Calculated properties

At the r2SCAN level, K₃Sr(BO₃)₂ in P-3m1, no. 164 shows a 400–700 nm absorption cross section per volume of a sphere in water in the small-particle limit of 0.14 μm²/μm³ and a 700–1350 nm absorption cross section per volume of a sphere in water in the small-particle limit of 6.3 μm²/μm³.
According to r2SCAN, the Ta-Mn-Sn compound Ta₂Mn₃Sn in P6₃/mmc, no. 194 (remark: metallic, and in good metals electrons carry most of the heat) has a Pugh ratio (K/G) of 1.43, a P-wave velocity VP of 4.79 km s⁻¹, a shear wave velocity of 2.88 km s⁻¹, an average speed of sound of 3.19 km s⁻¹, a Debye temperature TD of 378 K and an amorphous limit of the lattice thermal conductivity of 0.93 W/m·K.
At the r²SCAN+rVV10 level, rubidium samarium zirconium selenide (Rb₂Sm₂ZrSe₆) in C2/m, no. 12 shows a me* (DOS) of 1.0 mₑ, an effective density of states for electrons at T = 300 K of 2.5e+19 cm⁻³, a spacing of the two lowest CBs of 0.26 eV, a hole effective mass of 0.70 mₑ, a hole density-of-states effective mass of 1.4 mₑ and an effective DOS Nv (T = 300 K) of 4.3e+19 cm⁻³.
At the r2SCAN level, PbGe(PO₄)₂ in C2/c, no. 15 shows a bandgap pressure coefficient αP of 79.7 meV/GPa, a calculated hydrostatic deformation potential of the gap (dE_g/dlnV) of -5.54 eV, a calculated slope of the minimum direct gap vs. ln(V/V0) of -5.54 eV and a bulk modulus under hydrostatic loading of 69.5 GPa.
At the r2SCAN level, ThGaAl in P-6m2 shows a resistivity–mean free path product along the worst axis of 62.7 ×10⁻¹⁶ Ω m².
According to r2SCAN, the Y-Cu-Al compound YCu₂Al₄ in Pnma, no. 62 has an average volume per atom of 16.3 Å3/atom.
According to r2SCAN, the Ca-Cu-Sn compound Ca₂CuSn₆ in Amm2, no. 38 has a L* value of 84, a CIELAB a* (+ red, − green) of 1, a CIELAB b* of 3 and a CIELAB chroma C* of 3.
At the r2SCAN level, scandium zirconium titanium oxide (ScZr₂TiO) in P4/mmm, no. 123 shows a highest spin moment in any atom-centred sphere of 0.96 μ_B.
At the r2SCAN level, thallium beryllium fluoride (TlBeF₃) in Pnma, no. 62 shows a hole mass along the a-axis of 3.4 mₑ, a hole eff. mass (b direction) of 6.6 mₑ and a mh* (∥ c) of 10 mₑ.
According to r²SCAN+rVV10, C₇H₁₁MnN₅O₇ in P-1, no. 2 has a C24 of -11.4 GPa, a C25 of -4.8 GPa, a C26 of -2.3 GPa, a C34 of -3.8 GPa, a C35 of -11.3 GPa and a C36 of 3.3 GPa.
At the r2SCAN level, the Sr-Pd-Al compound Sr₃Pd₂Al in P2₁/c, no. 14 shows an average Bader volume of Sr of 22.9 Å^3, an average Bader volume of Pd of 43.2 Å^3 and an average Bader volume of Al of 17.5 Å^3.
At the r²SCAN+U+rVV10 shifted to the HSE06 gap level, rubidium sodium iron bromide (RbNaFeBr₄) in P2₁, no. 4 shows a direct-transition absorption onset at α = 1 × 10⁴ cm⁻¹ of 3.83 eV, a calculated excess of the optical onset over the energy gap of 0.23 eV, a direct-transition absorption onset at α = 10 × 10⁴ cm⁻¹ of 4.84 eV, an α_direct at λ = 589 nm of 0.00 per μm and an ideal solar cell efficiency for a 0.5 μm thick absorber with direct absorption only of 0.4 %.
According to r2SCAN, strontium aluminum germanide (Sr₁₄Al₈Ge₃) in R-3, no. 148 has a first-neighbor distance r(Al–Al) of 2.68 angstrom, a shortest Sr–Ge distance of 3.25 angstrom and a shortest Sr–Al distance of 3.32 angstrom.
At the HSE06 level, calcium hafnium zirconium nitride (CaHf₂ZrN₄) in Imma, no. 74 shows a calculated band gap of 0.00 eV.
According to r²SCAN+rVV10, barium calcium bismuth sulfide (Ba₂Ca₂Bi₂S) in I4/mmm, no. 139 has a S 3p electron count per atom (filled states) of 5.4 and an occupied S 3p band center relative to the valence band maximum of -3.74 eV.
At the r2SCAN level, the La-Y-Pd-Cu compound LaYPdCu in F-43m, no. 216 shows a Pd 4d electron count per atom (filled states) of 9.2, an occupied Pd 4d band centre relative to EF of -3.36 eV, a Cu 3d electron count per atom (filled states) of 9.7 and an occupied Cu 3d band centre relative to EF of -3.07 eV.